{"formula": "B33 ZrNi", "sg": "Cmcm", "case": "(010) surface, 10.0 Å film", "xc": "PBE", "work function φ [eV]": 3.61}
{"formula": "tetragonal PbScY(100) surface", "sg": "No. 139", "case": "film thickness 6.7 Å", "xc": "PBE", "work function φ [eV]": 3.49}
{"formula": "tetragonal WNi(110) surface", "sg": "No. 123", "case": "film thickness 9.4 Å", "xc": "PBE", "work function φ [eV]": 4.41}
{"formula": "rhombohedral CuTa(10-10) surface", "sg": "No. 166", "case": "film thickness 5.6 Å", "xc": "PBE", "work function φ [eV]": 4.47}
{"formula": "rhombohedral TaTiC2(10-10) surface", "sg": "No. 166", "case": "film thickness 4.5 Å", "xc": "PBEsol", "work function φ [eV]": 4.36}
{"formula": "SrGa2Al2", "sg": "Imm2", "case": "(010) surface, 8.9 Å film", "xc": "PBE", "work function φ [eV]": 3.40}
{"formula": "hexagonal TaTiSi2(010) surface", "sg": "No. 187", "case": "film thickness 5.8 Å", "xc": "PBEsol", "work function φ [eV]": 3.53}
{"formula": "trigonal HfSTe", "sg": "No. 156", "case": "ultrathin sheet, 4-layer slab", "xc": "PBE+rVV10L", "remark": "doubtful", "work function φ [eV]": 4.68}
{"formula": "Mo", "case": "(110) film, about 9 Å thick", "xc": "LDA", "work function φ [eV]": 4.89}
{"formula": "orthorhombic RuB2(100) surface", "case": "film thickness 5.7 Å", "xc": "PBEsol", "work function φ [eV]": 5.14}
{"formula": "trigonal ordered Ga0.25Al0.75As(11-20) surface", "sg": "No. 164", "case": "film thickness 3.7 Å", "xc": "r2SCAN", "work function φ [eV]": 5.75}
{"formula": "hexagonal Sn3Pt2(0001) surface", "sg": "No. 194", "case": "film thickness 6.5 Å", "xc": "PW91", "work function φ [eV]": 3.88}
{"formula": "tetragonal RuHfSr2O6(100) surface", "sg": "No. 87", "case": "film thickness 11.2 Å", "xc": "PW91", "work function φ [eV]": 4.05}
{"formula": "hexagonal FeGe(10-10) surface", "case": "film thickness 5.7 Å", "xc": "PBE", "work function φ [eV]": 4.44}
{"formula": "orthorhombic CaSrSi(010) surface", "sg": "No. 62", "case": "film thickness 4.9 Å", "xc": "PBEsol", "work function φ [eV]": 2.11}
{"formula": "monoclinic CuMgClBr3", "sg": "No. 8", "case": "ultrathin sheet, 1L", "xc": "LDA", "remark": "doubtful", "work function φ [eV]": 6.73}